DFT results

At the r²SCAN level, paramelaconite (Cu4O3) shows a modulus of rigidity (G) of 23 GPa and a Young's modulus of 66 GPa.

At the r2SCAN+rVV10 level, the (10-12) hexagonal Th5Tc3 surface (P63/mcm, #193) shows an E_vac − EF of 3.14 eV.

According to r²SCAN, CsCu3O2 (P-3m1) has a crystallographic density Dx of 4.68 g/cm3, a formation energy ΔEcp relative to the most competing phases of -13 meV per atom and a cohesive energy (E_coh) of 3.83 eV per atom.

According to r²SCAN, trigonal Ba7Nb4MoO20 (P3m1, #156) has a computed band gap Eg of 2.96 eV.

According to r2SCAN+U, a neutral Mn vacancy in K6MnF8 (Fm-3m) (Mn-rich) has an E_form of 4.70 eV.

At the r²SCAN level, La2Bi2Ti3O12 (Pc) shows a crystallographic density Dx of 7.04 g/cm3, a formation energy ΔEcp relative to the most competing phases of -16 meV per atom and a cohesive energy (E_coh) of 6.19 eV per atom.

At the r2SCAN with the RPA's correction level, Co3Si2 (P-3m1) shows a mean energy of a vacancy set including the random-phase approximation correction of 1.59 eV.

At the HSE06 level, triclinic Ca5Ge3O11 (P-1, #2) shows a computed band gap Eg of 5.19 eV.

At the HSEsol level, monoclinic K3AlO3 (C2/m, #12) shows a mean atomic volume of 16.8 Å³ per atom.

At the r²SCAN level, hexagonal Hf2TcFe3 (P63/mmc, #194) shows a mean atomic volume of 15.0 Å³ per atom.

According to r²SCAN, BeCN2 (I-4m2) has a high-frequency dielectric constant ε∞ (r2SCAN) of 3.48.

According to r²SCAN, tetragonal CuBe2GaS4 (I-4, #82) has a modulus of rigidity (G) of 53 GPa and a Young's modulus of 134 GPa.

According to r2SCAN+rVV10, rhombohedral Ba3Co10O17 (R-3m, #166) has a magnetic moment of 0.09 Bohr magnetons per atom.

According to r²SCAN, orthorhombic MoP2 (Cmc21, #36) has a crystallographic density Dx of 5.92 g/cm3, a formation energy ΔEcp relative to the most competing phases of -20 meV per atom, a cohesive energy (E_coh) of 4.69 eV per atom and a D(EF) of 0.17 per eV per atom.

According to the study of adsorption in HSE06 (starting from r2SCAN's structures), the (010) orthorhombic CdNb2O6 surface (Pbcn, #60) has an O adsorption energy (HSE06) of 2.98 eV.

At the DD-RSH-CAM with spin-orbit coupling level, BaWN3 (P21/c) shows a computed Eg^dir − Eg (DD-RSH-CAM) of 0.04 eV.

At the r²SCAN level, Ba2BiF2 (I4/mmm) shows a bulk modulus of 39 GPa.

At the an optimally tuned hybrid (PBE-based) level, rhombohedral DyZnPO (R-3m, #166) (remark: 4f levels left out) shows a computed band gap indirectness (E_dir − Eg) from the optimally tuned hybrid of 0.07 eV, an optimally tuned αSR of 21.3 % and a spread of the WF selected for tuning of 3.79 Å².

According to r²SCAN, the (301) surface of Ta3B2 (P4/mbm) has a surface energy γ of 3.54 J/m2.

At the r²SCAN level, orthorhombic TbAsS (Pnma, #62) shows an E_f of -1.82 eV per atom.

At the r²SCAN level, the (10-2) monoclinic Ba6Au3Sb surface (P21/m, #11) shows a surface energy γ of 0.40 J/m2.

According to r²SCAN, rhombohedral Ca3Pt2 (R-3, #148) has a crystallographic density Dx of 6.78 g/cm3, a formation energy ΔEcp relative to the most competing phases of -17 meV per atom, a cohesive energy (E_coh) of 4.43 eV per atom and a D(EF) of 0.38 per eV per atom.

At the r2SCAN+rVV10 level, the (210) Zn2SiO4-III surface (Pnma, #62) shows an electron affinity (semilocal DFT) of 4.36 eV and an E_vac − E_VBM (semilocal DFT) of 7.70 eV.

At the HSE06 level, brownmillerite Sr2In2O5 (Ima2) shows a magnetic moment of 0.00 Bohr magnetons per atom.

According to r2SCAN+rVV10, orthorhombic ScTe2 (Immm, #71) has a bulk modulus of 55 GPa.

According to r²SCAN, a dilute Cd dopant in cubic FeCo7 (Fm-3m, #225) has a cadmium heat of solution of 1.51 eV, an E_sol(Cd) at the solubility limit of 1.51 eV and a ΔV per Cd atom of 7.6 Å3.

According to r²SCAN, a neutral O vacancy (VO) in rhombohedral Mg3IrO6 (R3, #146) (in the oxygen-rich limit) has an E_form of 3.37 eV.

According to DD-RSH-CAM, monoclinic Ca2Mg2P3 (C2/m, #12) has a computed band gap Eg of 1.33 eV.

According to r²SCAN, the (10-14) rhombohedral Ru2Ir5 surface (R-3m, #166) has a surface energy γ of 2.79 J/m2.

According to GGA-PBEsol, tetragonal La8Hf15FeIr16 (P-4m2, #115) has a bulk modulus of 141 GPa.

According to r²SCAN, the (001) orthorhombic GdCo2Ni2B surface (Cmmm, #65) (slab: large) has an energy of hydrogen adsorption with the regularized-restored SCAN (r²SCAN) functional of -0.93 eV, an energy of nitrogen adsorption with the regularized-restored SCAN (r²SCAN) functional of -1.57 eV and a r2SCAN adsorption energy of H relative to that of N of 0.64 eV.

At the HSE06 level, La7ScTa8O8N16 (P1) shows a magnetic moment of 0.00 Bohr magnetons per atom.